First-principles data

1. monoclinic AlBPSb (space group Pm), -3% (001) biaxial strain: PBEsol reflectance at 589 nm 35.75 %, real refractive index (589 nm) 3.752, Im(ñ) at 589 nm 0.882, real refractive index (193 nm) 1.248, Im(ñ) at 193 nm 2.758
2. CuV2Si2 (space group P4/mbm): LDA reflectance at 589 nm 45.91 %, real refractive index (589 nm) 2.815, Im(ñ) at 589 nm 2.502, real refractive index (193 nm) 2.304, Im(ñ) at 193 nm 2.581
3. orthorhombic GaCoMgO4 (space group Imma): PBEsol reflectance at 589 nm 19.59 %, real refractive index (589 nm) 2.437, Im(ñ) at 589 nm 0.556, real refractive index (193 nm) 1.306, Im(ñ) at 193 nm 0.879
4. As2SSe2 (space group C2/m), at 2 GPa: rev-vdW-DF2 reflectance at 589 nm 58.82 %, real refractive index (589 nm) 5.691, real refractive index (193 nm) 0.900, Im(ñ) at 193 nm 1.760 [measured: As2SSe2 (amorphous) at ambient pressure: refractive index = 2.7 (at 1550 nm)]
5. rhombohedral FeCaSb2O6 (space group R3), cell parameters taken from CaFeBi2O6: HSE06 reflectance at 589 nm 16.79 %, real refractive index (589 nm) 2.388, Im(ñ) at 589 nm 0.000, real refractive index (193 nm) 2.352, Im(ñ) at 193 nm 0.993
6. BaSrCo4P8 (space group P4/mmm), +2% biaxial strain in the (001) plane: r2SCAN reflectance at 589 nm 46.03 %, real refractive index (589 nm) 3.079, Im(ñ) at 589 nm 2.486, real refractive index (193 nm) 2.005, Im(ñ) at 193 nm 1.712
7. chalcopyrite InAgSe2, +2.4% uniaxial deformation along [001]: LDA reflectance at 589 nm 31.94 %, real refractive index (589 nm) 2.989, Im(ñ) at 589 nm 1.287, real refractive index (193 nm) 1.724, Im(ñ) at 193 nm 2.009 [measured: unstrained InAgSe2 (chalcopyrite, I-42d): refractive index = 2.62 (at 10600 nm)]
8. monoclinic MoTa2Ge2Si4 (space group C2), at 6 gigapascals: r2SCAN reflectance at 589 nm 51.42 %, real refractive index (589 nm) 5.040, Im(ñ) at 589 nm 2.240, real refractive index (193 nm) 2.323, Im(ñ) at 193 nm 3.421
9. orthorhombic CoB (space group Pnma): TPSS reflectance at 589 nm 61.35 %, real refractive index (589 nm) 2.975, Im(ñ) at 589 nm 3.871, real refractive index (193 nm) 2.120, Im(ñ) at 193 nm 1.982
10. Fe4Rh5Zn (space group P4/mmm): r2SCAN reflectance at 589 nm 58.35 %, real refractive index (589 nm) 4.093, Im(ñ) at 589 nm 3.656, real refractive index (193 nm) 1.178, Im(ñ) at 193 nm 1.755
11. trigonal Ir2RuTiSi5 (space group P3m1): PBEsol reflectance at 589 nm 44.78 %, real refractive index (589 nm) 2.948, Im(ñ) at 589 nm 2.402, real refractive index (193 nm) 2.235, Im(ñ) at 193 nm 2.520
12. trigonal HfTa2S2Se4 (space group P3m1): r²SCAN+D3(BJ) reflectance at 589 nm 25.77 %, real refractive index (589 nm) 2.918, Im(ñ) at 589 nm 0.611, real refractive index (193 nm) 2.216, Im(ñ) at 193 nm 1.981
13. CdPbSeTe (space group P4/nmm), at 4 GPa: PBEsol (remark: doubtful) reflectance at 589 nm 58.36 %, real refractive index (589 nm) 5.131
14. monoclinic MoV2Ge2Si4 (space group C2), at 6 gigapascals: r2SCAN reflectance at 589 nm 50.82 %, real refractive index (589 nm) 4.675, real refractive index (193 nm) 2.458, Im(ñ) at 193 nm 3.836
15. orthorhombic AgAl (space group Pmma): PBEsol reflectance at 589 nm 72.06 %, real refractive index (589 nm) 3.199, Im(ñ) at 589 nm 5.307, real refractive index (193 nm) 0.904, Im(ñ) at 193 nm 1.480
16. tetragonal Y3Mg2 (space group P4/mmm), at 6 gigapascals: revTPSS reflectance at 589 nm 55.01 %, Im(ñ) at 589 nm 3.245, Im(ñ) at 193 nm 1.708
17. Mo2N (space group I41/amd), +2.4% uniaxial strain along [110], other dimensions held: PBEsol reflectance at 589 nm 58.78 %, real refractive index (589 nm) 4.391, Im(ñ) at 589 nm 3.680, real refractive index (193 nm) 1.322, Im(ñ) at 193 nm 2.440
18. NbS2 (space group P-6m2): r²SCAN+D3(BJ) reflectance at 589 nm 23.76 %, real refractive index (589 nm) 2.873, Im(ñ) at 589 nm 0.271, real refractive index (193 nm) 2.045, Im(ñ) at 193 nm 2.144
19. orthorhombic SnMgPb2S4 (space group Pmm2), cell parameters taken from Pb2CdSnS4: r2SCAN reflectance at 589 nm 40.12 %, real refractive index (589 nm) 4.106, Im(ñ) at 589 nm 1.165, real refractive index (193 nm) 1.312, Im(ñ) at 193 nm 1.642
20. rhombohedral graphite (C) (space group R-3m), +2% uniaxial strain along [0001]: rev-vdW-DF2 reflectance at 589 nm 27.76 %, real refractive index (589 nm) 2.558, Im(ñ) at 589 nm 1.227, real refractive index (193 nm) 0.945, Im(ñ) at 193 nm 0.415 [measured: unstrained C (diamond, Fd-3m): refractive index = 2.417 (average index)]
21. orthorhombic CoTiSi (space group Pnma), +1% uniaxial deformation along [100]: PBEsol reflectance at 589 nm 56.90 %, real refractive index (589 nm) 3.642, Im(ñ) at 589 nm 3.500, real refractive index (193 nm) 1.769, Im(ñ) at 193 nm 1.828
22. hexagonal Au5W (space group P-62m): LAK reflectance at 589 nm 48.70 %, real refractive index (589 nm) 3.731, Im(ñ) at 589 nm 2.590, real refractive index (193 nm) 1.353, Im(ñ) at 193 nm 2.114
23. tetragonal Al4Co5 (space group I4/mmm): r2SCAN reflectance at 589 nm 57.25 %, real refractive index (589 nm) 2.781, Im(ñ) at 589 nm 3.424, real refractive index (193 nm) 1.361, Im(ñ) at 193 nm 2.561
24. monoclinic TaAs2 (space group C2/m), +2.25% shear, axes [010] and [001]: mBJ reflectance at 589 nm 48.02 %, real refractive index (589 nm) 4.790, Im(ñ) at 589 nm 1.826, real refractive index (193 nm) 1.740, Im(ñ) at 193 nm 2.788
25. tetragonal In2RhV5 (space group P-4m2): MS2 reflectance at 589 nm 60.38 %, real refractive index (589 nm) 3.121, Im(ñ) at 589 nm 3.812, real refractive index (193 nm) 1.244, Im(ñ) at 193 nm 1.852
26. cubic AlRuSr2S6 (space group Fm-3m): PBEsol reflectance at 589 nm 32.43 %, real refractive index (589 nm) 2.619, Im(ñ) at 589 nm 1.552, real refractive index (193 nm) 1.867, Im(ñ) at 193 nm 1.649
27. h-Al2Ti: PBEsol reflectance at 589 nm 56.05 %, real refractive index (589 nm) 3.099, Im(ñ) at 589 nm 3.377, real refractive index (193 nm) 1.170, Im(ñ) at 193 nm 3.165
28. orthorhombic PbHgAg2S2Te2 (space group Aem2): mBJ reflectance at 589 nm 24.67 %, Im(ñ) at 589 nm 0.982, real refractive index (193 nm) 1.740, Im(ñ) at 193 nm 1.672
29. hexagonal CdO (space group P6_3/mmc): MS0 reflectance at 589 nm 18.97 %, real refractive index (589 nm) 2.388, Im(ñ) at 589 nm 0.557, real refractive index (193 nm) 2.014, Im(ñ) at 193 nm 0.598 [measured: CdO (phase not stated): refractive index = 2.49 (298 K, lithium line)]
30. MgMnCu4Al2 (space group P4/mmm), on the lattice of MgMnCu4Zn2: r2SCAN reflectance at 589 nm 63.40 %, real refractive index (589 nm) 2.116, Im(ñ) at 589 nm 3.663, real refractive index (193 nm) 1.040, Im(ñ) at 193 nm 2.037
31. tetragonal RhZrHf4 (space group P4/mmm), -0.5% uniaxial deformation along [001]: PBEsol reflectance at 589 nm 54.99 %, real refractive index (589 nm) 3.195, Im(ñ) at 589 nm 3.286, real refractive index (193 nm) 1.337, Im(ñ) at 193 nm 2.348
32. tetragonal PbRh2Cr (space group I4/mmm): TM reflectance at 589 nm 64.50 %, real refractive index (589 nm) 3.657, Im(ñ) at 589 nm 4.417, real refractive index (193 nm) 1.672, Im(ñ) at 193 nm 1.994